First-principles data

According to LC-ωPBE, Ag1 Ga1 Se1 Te1 (I212121) has an alloy formation enthalpy from the P-4m2 parent compounds AgGaTe2 and AgGaSe2 of 8.233 meV atom⁻¹.
According to HSE06, Ag2 Ga2 Se3 Te1 (Fmm2) (remark: doubtful: it includes the strain energy of another functional's geometry) has an alloy formation enthalpy from the P-4m2 parent compounds AgGaTe2 and AgGaSe2 of 8.734 meV atom⁻¹.